First-principles data

Task: estimate the r2SCAN+U result for a random mixed crystal of Ni0.125Zn0.875TiO3 (R-3, rhombohedral).
Answer: enthalpy of mixing 0.3 meV/atom, ΔH_mix/[x(1 − x)] 0.013 eV per shared site and net spin magnetic moment per atom 0.00 μ_B/atom

Q: What does r2SCAN+U give for a random mixed crystal of Ni0.25Zn0.75TiO3 (R-3, rhombohedral)?
A: The enthalpy of mixing is 0.6 meV/atom, the ΔH_mix/[x(1 − x)] is 0.017 eV per shared site and the net spin magnetic moment per atom is 0.00 μ_B/atom.

Task: estimate the DFT-r2SCAN result for a random mixed crystal of CuAl0.75Fe0.25S2 (I-42d, tetragonal).
Answer: enthalpy of mixing 5.9 meV/atom, ΔH_mix/[x(1 − x)] 0.125 eV per shared site and net spin magnetic moment per atom 0.00 μ_B/atom

Task: estimate the r2SCAN+U result for a random mixed crystal of Zn(V0.25Rh0.75)2O4 (Fd-3m, cubic).
Answer: enthalpy of mixing -2.1 meV/atom, ΔH_mix/[x(1 − x)] -0.039 eV per shared site, net spin magnetic moment per atom 0.00 μ_B/atom, density 6.71 g/cm3 and excess volume over the linear Vegard interpolation between end members -0.1 %